1. TiN: the TiN(001) surface with 1 Cl, 1 O and 1 Ti added, structure e62dea: our DFT code (PBEsol) energy from the start 1.14 eV
2. WS2-based alloy (WSe2 fraction: 5%, dopant: Nb, doping level: 10^20.65/cm³, growth temp.: 1100 °C, anion share: 0.8): VASP (PBEsol with hybrid band edges) log10 of the holes per cm³ 20.65, acceptor level 0.184 eV, log10 of the solubility per cm³ 20.52, supersaturation 0.0902 eV
3. SrPt [P6_3/mmc, hexagonal]: DFT (PBE) formation energy -0.81 eV/atom
4. Y2CuO2I3 [P2_1/m, monoclinic], spin-paired calculation: r2SCAN+rVV10 density 5.48 g/cm³, cohesive energy 5.16 eV/atom
5. chalcopyrite-type ZnSiP2: rev-vdW-DF2 volume 19.1 Å³/atom
6. AgScSn2S6 [R3, rhombohedral]: DFT (r2SCAN) calculated least direct gap 1.40 eV
7. IrPt2B2 [R-3m, rhombohedral]: DFT (r2SCAN) volume 12.1 Å³/atom
8. Rb2Ge2O3 [I2_13, cubic]: the study of doping limits (r2SCAN, against HSE06's band edges) p-type doping limit above the valence-band top -0.77 eV, n-type doping limit below the conduction-band bottom 0.81 eV
9. Y2Ru2I [P-6m2, hexagonal]: a learned potential, which relaxed it where DFT didn't volume, as a learned potential alone relaxes it 25.68 Å³ per atom, formation energy, as a learned potential alone relaxes it -0.557 eV per atom, energy above rivals, as a learned potential alone relaxes it 130 meV per atom
10. BaRhGe [Pnma, orthorhombic], (101) surface plane: DFT (r2SCAN) work function 1.81 eV
11. Ge: germanium with 2 C added and 3 Ge removed, structure e72801: our DFT code (PBEsol) energy from the start 0.35 eV
12. Pa3Al [I4/mmm, tetragonal], (001) surface plane: r2SCAN+rVV10 surface energy 1.98 J/m2
13. BaYSnS [Cmcm, orthorhombic], (010) surface plane: DFT (r2SCAN) surface energy 0.35 J/m2
14. ScIrSb [F-43m, cubic], (111) surface plane: RPBE energy of CH4's fragments side by side in RPBE -0.05 eV
15. Al3InAsP3 (0.7 µm, 1e15 cm⁻³ doping): golden-rule ionisation rates on PBE orbitals with energies matched to HSE06 electrons' ionisation threshold 3.86 eV
16. KNb2Se4 [Pmm2]: DFT (r2SCAN) density 4.97 g/cm³, energy above competing phases -47 meV/atom, cohesive energy 4.62 eV/atom, states at Fermi level 0.38 per eV per atom